With BEEF-vdW, we obtain for Ag12CuAu [Cmmm] (remark: doubtful: it includes the strain energy of another functional's geometry) an E<sub>f</sub> of 0.03 eV atom⁻¹.
With HSE06 hybrid DFT, we obtain for Sc2CoRh3Sn2 [Fmmm] an E<sub>f</sub> of -0.80 eV atom⁻¹.
Calculations on the (100) surface plane of O<sub>4</sub>ScTa [Pmn2<sub>1</sub>, No. 31] (7.8 Å film) with HISS+SOC (remark: doubtful: it includes the strain energy of another functional's geometry) yield a surface energy σ of 0.63 J/m^2.
Calculations on a cobalt-for-platinum substitution in N<sub>2</sub>O<sub>2</sub>Pt [R-3m, No. 166] (1 in 7) with rVV10 (remark: doubtful: the cell isn't fully relaxed) yield a substitution energy of -1.01 eV.